Within PET-OMat-S (machine-learned potential), intermetallic NbZn₂ (space group I4/mmm) is found to have a modulus of rigidity (Hill average) of 58.48 GPa, a VRH-averaged elastic modulus E of 150.5 GPa, a Poisson's ratio (Voigt–Reuss–Hill average) of 0.287, a longitudinal sound velocity v_l (polycrystalline) of 4.979 km s⁻¹, a transverse sound velocity v_t of the polycrystalline aggregate of 2.722 km s⁻¹ and a Debye characteristic temperature from elastic data of 361.0 K.

Au7Al3 (space group C2/m) was studied in PET-MAD-S 1.6 (machine-learned potential), where its modulus of rigidity (Hill average) equals 21.90 GPa, its VRH-averaged elastic modulus E equals 61.21 GPa, its Poisson's ratio (Voigt–Reuss–Hill average) equals 0.398, its longitudinal sound velocity v_l (polycrystalline) equals 3.035 km s⁻¹, its transverse sound velocity v_t of the polycrystalline aggregate equals 1.251 km s⁻¹ and its Debye characteristic temperature from elastic data equals 162.9 K.

Measurements on GeO2 (amorphous) find a shear modulus of 18.7 GPa (glass, listed for glass transition range). Measurements on GeO2 (amorphous, vitreous) find a Young's modulus of 43.3 GPa (298 K) and a Poisson's ratio of 0.197 (298 K). Measurements on GeO2 (rutile, P42/mnm) find a longitudinal speed of sound of 8.56 km/s (293 K, Hill average of single-crystal elastic constants, ultrasonic pulse) and a transverse speed of sound of 4.85 km/s (polycrystal). Within DFT-PBEsol, alpha-PbO2-type GeO₂ (space group Pbcn) is found to have a modulus of rigidity (Hill average) of 133.4 GPa, a VRH-averaged elastic modulus E of 337.6 GPa, a Poisson's ratio (Voigt–Reuss–Hill average) of 0.266, a longitudinal sound velocity v_l (polycrystalline) of 8.164 km s⁻¹ and a transverse sound velocity v_t of the polycrystalline aggregate of 4.611 km s⁻¹.

intermetallic CaCoNi₂Ga₄ (space group R3̄m) was studied in MACE-MPA-0 (machine-learned potential), where its modulus of rigidity (Hill average) equals 41.65 GPa, its VRH-averaged elastic modulus E equals 106.7 GPa, its C11 equals 172.0 GPa, its C12 equals 65.28 GPa, its C13 equals 42.27 GPa and its C33 equals 111.6 GPa.

Within SevenNet-0 (machine-learned potential), AgSO₃ (space group P2₁/m) (remark: doubtful: it relaxed to a cell whose proportions differ from the given one's by over 8%) is found to have a modulus of rigidity (Hill average) of 10.90 GPa, a VRH-averaged elastic modulus E of 29.70 GPa, a Poisson's ratio (Voigt–Reuss–Hill average) of 0.362, a longitudinal sound velocity v_l (polycrystalline) of 3.296 km s⁻¹, a transverse sound velocity v_t of the polycrystalline aggregate of 1.531 km s⁻¹ and a Debye characteristic temperature from elastic data of 216.0 K.

Within PET-OMat-S (machine-learned potential), YRhC (space group P42/mmc) is found to have a modulus of rigidity (Hill average) of 54.47 GPa, a VRH-averaged elastic modulus E of 143.9 GPa, a C11 of 379.0 GPa, a C12 of 61.97 GPa, a C13 of 81.40 GPa and a C33 of 133.5 GPa.

Within DFT-PBEsol, Lu2MoO6 (space group I-42m) is found to have a modulus of rigidity (Hill average) of 45.75 GPa, a VRH-averaged elastic modulus E of 123.9 GPa, a C11 of 177.2 GPa, a C12 of 124.9 GPa and a C13 of 111.0 GPa.

Within PET-MAD-S 1.6 (machine-learned potential), intermetallic MgYCu₄ (space group F4̄3m) is found to have a modulus of rigidity (Hill average) of 37.65 GPa, a VRH-averaged elastic modulus E of 98.64 GPa, a C11 of 123.8 GPa, a C12 of 67.96 GPa, a C44 of 46.01 GPa and a Poisson's ratio (Voigt–Reuss–Hill average) of 0.310.

intermetallic CrPd₂Au₆ (space group C2/m) was studied in MACE-MPA-0 (machine-learned potential), where its modulus of rigidity (Hill average) equals 35.80 GPa, its VRH-averaged elastic modulus E equals 98.97 GPa, its Poisson's ratio (Voigt–Reuss–Hill average) equals 0.382, its longitudinal sound velocity v_l (polycrystalline) equals 3.471 km s⁻¹, its transverse sound velocity v_t of the polycrystalline aggregate equals 1.517 km s⁻¹ and its Debye characteristic temperature from elastic data equals 197.7 K.

Within MACE-MPA-0 (machine-learned potential), intermetallic TiZr₈ (space group P6/mmm) is found to have a modulus of rigidity (Hill average) of 36.19 GPa, a VRH-averaged elastic modulus E of 95.88 GPa, a C11 of 151.9 GPa, a C12 of 75.85 GPa, a C13 of 53.85 GPa and a C33 of 151.5 GPa.

Within MACE-MPA-0 (machine-learned potential), CoNiMn2 (space group P-6m2) is found to have a modulus of rigidity (Hill average) of 95.15 GPa, a VRH-averaged elastic modulus E of 241.1 GPa, a C11 of 295.7 GPa, a C12 of 124.8 GPa, a C13 of 74.36 GPa and a C33 of 420.6 GPa.

Within PET-OMat-S (machine-learned potential), AgPS (space group Pnma) is found to have a modulus of rigidity (Hill average) of 18.49 GPa, a VRH-averaged elastic modulus E of 49.64 GPa, a Poisson's ratio (Voigt–Reuss–Hill average) of 0.342, a longitudinal sound velocity v_l (polycrystalline) of 4.163 km s⁻¹, a transverse sound velocity v_t of the polycrystalline aggregate of 2.039 km s⁻¹ and a Debye characteristic temperature from elastic data of 246.1 K.

BaYNaTe₃ (barium yttrium sodium telluride) (space group Cmcm) (in the unit cell of BaYAgTe₃) was studied in DFT-PBEsol, where its modulus of rigidity (Hill average) equals 21.56 GPa, its VRH-averaged elastic modulus E equals 55.40 GPa, its Poisson's ratio (Voigt–Reuss–Hill average) equals 0.284, its longitudinal sound velocity v_l (polycrystalline) equals 3.558 km s⁻¹ and its transverse sound velocity v_t of the polycrystalline aggregate equals 1.953 km s⁻¹.

Within PET-OMAD-S (machine-learned potential), Li2NbF6 (space group P-31m) is found to have a modulus of rigidity (Hill average) of 31.64 GPa, a VRH-averaged elastic modulus E of 80.59 GPa, a C11 of 93.72 GPa, a C12 of 32.64 GPa, a C13 of 46.22 GPa and a C33 of 98.45 GPa.

When PbS (Fm-3m) is measured, the shear modulus is 34.3 GPa (isotropic-solid value). When PbS (rock salt, Fm-3m) is measured, the Young's modulus is 70.2 GPa (ultrasonic sound velocity). Within rev-vdW-DF2, PbS (space group I4/mmm) is found to have a modulus of rigidity (Hill average) of 31.69 GPa and a VRH-averaged elastic modulus E of 80.17 GPa.

MnCo₂InN (manganese cobalt indium nitride) (space group P4/mmm) was studied in MACE-MPA-0 (machine-learned potential), where its modulus of rigidity (Hill average) equals 84.48 GPa, its VRH-averaged elastic modulus E equals 218.2 GPa, its C11 equals 296.4 GPa, its C12 equals 139.5 GPa, its C13 equals 102.2 GPa and its C33 equals 292.6 GPa.